Computed values

Ga3Al2P3S3 [Pmm2], Cr on Ga's site, site 2h at 0.5 0.17 0.49
functional: HSE06
transition level ε(+/0) measured from the VBM: 0.08 eV
transition level ε(+/0) measured down from the CBM: 2.59 eV
transition level ε(0/−) measured from the VBM: 1.19 eV
transition level ε(0/−) measured down from the CBM: 1.48 eV
transition level ε(−/2−) measured from the VBM: 2.34 eV
transition level ε(−/2−) measured down from the CBM: 0.33 eV

monoclinic AgNb(PO₄)₂ [C2/m, monoclinic], W atom occupying a Nb lattice site (WNb)
functional: r²SCAN with HSE06 band edges
transition level ε(+/0) measured from the VBM: 1.90 eV
transition level ε(+/0) measured down from the CBM: 1.10 eV
transition level ε(0/−) measured from the VBM: 2.84 eV
transition level ε(0/−) measured down from the CBM: 0.15 eV

Ir2S3 [Pbcn], interstitial S
functional: HSE06
remark: further charges may be stable
transition level ε(2+/+) measured from the VBM: 0.34 eV
transition level ε(2+/+) measured down from the CBM: 1.44 eV
transition level ε(+/0) measured from the VBM: 0.47 eV
transition level ε(+/0) measured down from the CBM: 1.31 eV

hexagonal GeO₂, P-Al pair (PGe–AlGe)
functional: PBE0
transition level ε(+/0) measured from the VBM: 1.24 eV

cubic Ga₄SbAs₃ [P4̄3m, cubic], As-on-Ga antisite (AsGa)
functional: HSE06
remark: further charges may be stable
transition level ε(2+/+) measured from the VBM: 0.26 eV
transition level ε(2+/+) measured down from the CBM: 0.60 eV
transition level ε(+/0) measured from the VBM: 0.57 eV
transition level ε(+/0) measured down from the CBM: 0.29 eV

trigonal BaTa₂O₆ [P3̄1m, trigonal], W atom occupying a Ta lattice site (WTa)
functional: r²SCAN with HSE06 band edges
transition level ε(2−/3−) measured from the VBM: 5.90 eV
transition level ε(2−/3−) measured down from the CBM: 0.04 eV

B-Ta₂O₅, interstitial Fe atom (Feᵢ)
functional: r²SCAN with HSE06 band edges
remark: further charges may be stable
transition level ε(+/0) measured from the VBM: 4.16 eV
transition level ε(+/0) measured down from the CBM: 0.53 eV

Ga4GeSb2Te [I-42m], O on Sb's site
functional: HSE06
transition level ε(+/−) measured from the VBM: 0.44 eV
transition level ε(+/−) measured down from the CBM: 0.47 eV

PdSe2O5 [C2/c], Mn on Pd's site
functional: r²SCAN+rVV10 with HSE06 band edges
transition level ε(+/0) measured from the VBM: 1.31 eV
transition level ε(+/0) measured down from the CBM: 1.55 eV

orthorhombic ZnPt₃O₆ [Cmmm, orthorhombic], F atom occupying an O lattice site (FO), Wyckoff position 4j (0, 0.15, 0.5)
functional: r²SCAN with HSE06 band edges
remark: further charges may be stable
transition level ε(0/−) measured from the VBM: 0.79 eV
transition level ε(0/−) measured down from the CBM: 0.43 eV

rhombohedral Ba₂NH [R3̄m, rhombohedral], O atom occupying a N lattice site (ON)
functional: r²SCAN with HSE06 band edges
remark: further charges may be stable
transition level ε(+/0) measured from the VBM: 1.98 eV

monoclinic V₂O₅ [Cc, monoclinic], Si atom occupying a vanadium lattice site (Si_V), at (0, 0.13, 0), Wyckoff 4a
functional: DD-RSH-CAM
remark: further charges may be stable
transition level ε(+/0) measured from the VBM: 1.40 eV
transition level ε(+/0) measured down from the CBM: 2.81 eV

Ba2ZrTiO6 [Fm-3m], Ti on Zr's site
functional: r²SCAN with HSE06 band edges
remark: further charges may be stable
transition level ε(2+/0) measured from the VBM: 0.92 eV
transition level ε(0/−) measured down from the CBM: 0.24 eV

2H-MoS₂, Li atom occupying a Mo lattice site (LiMo)
functional: HSE06
remark: further charges may be stable
transition level ε(0/−) measured from the VBM: 0.13 eV
transition level ε(0/−) measured down from the CBM: 1.20 eV
transition level ε(−/2−) measured from the VBM: 0.90 eV
transition level ε(−/2−) measured down from the CBM: 0.43 eV

rhombohedral ScInSe₂ [R3m, rhombohedral], In interstitial (Inᵢ)
functional: HSE06
transition level ε(0/−) measured from the VBM: 0.00 eV
transition level ε(0/−) measured down from the CBM: 0.40 eV

trigonal CaIr₂P₂ [P3₂21, trigonal], S atom occupying a P lattice site (SP)
functional: DD-RSH-CAM
remark: further charges may be stable
transition level ε(+/−) measured from the VBM: 0.49 eV
transition level ε(+/−) measured down from the CBM: 0.10 eV

CuHg2BS4 [I-4], F on S's site
functional: HSE06
transition level ε(+/−) measured from the VBM: 0.93 eV
transition level ε(+/−) measured down from the CBM: 0.32 eV

hexagonal ScAl₃C₃ [P6₃/mmc, hexagonal], Al vacancy (VAl), 4f (1/3, 2/3, z) with z = 0.63
functional: HSE06
transition level ε(3+/3−) measured from the VBM: 0.21 eV
transition level ε(3+/3−) measured down from the CBM: 0.53 eV

beta-MgMoO4 [C2/m], Fe on Mg's site, site 4i at 0.2 0 0.36
functional: r²SCAN with HSE06 band edges
transition level ε(2+/+) measured from the VBM: 0.46 eV

scheelite-type ZrGeO₄, Nb atom occupying a Zr lattice site (NbZr)
functional: r²SCAN with HSE06 band edges
transition level ε(0/−) measured from the VBM: 5.13 eV
transition level ε(0/−) measured down from the CBM: 0.65 eV

orthorhombic CsNbB₂O₆ [Pmn2₁, orthorhombic], Ti atom occupying a Nb lattice site (TiNb)
functional: r²SCAN with HSE06 band edges
transition level ε(0/−) measured from the VBM: 1.48 eV
transition level ε(0/−) measured down from the CBM: 3.33 eV

monoclinic BaTi₅O₁₁ [P2₁/c, monoclinic], Mn atom occupying a Ti lattice site (MnTi), at (0.49, 0.17, 0.07) on a 4e lattice site
functional: r²SCAN with HSE06 band edges
transition level ε(+/0) measured from the VBM: 0.91 eV
transition level ε(+/0) measured down from the CBM: 3.37 eV
transition level ε(0/−) measured from the VBM: 3.03 eV
transition level ε(0/−) measured down from the CBM: 1.25 eV

hexagonal Li₂Ba₂SbAs [P6̄m2, hexagonal], Li vacancy (VLi), at (0, 0, 0), Wyckoff 1a
functional: DD-RSH-CAM
remark: further charges may be stable
transition level ε(0/−) measured from the VBM: 0.01 eV
transition level ε(0/−) measured down from the CBM: 1.43 eV

monoclinic Cu₂CdGeTe₂S₂ [C2, monoclinic], N atom occupying a Te lattice site (NTe)
functional: DD-RSH-CAM
transition level ε(0/−) measured from the VBM: 0.56 eV
transition level ε(0/−) measured down from the CBM: 0.79 eV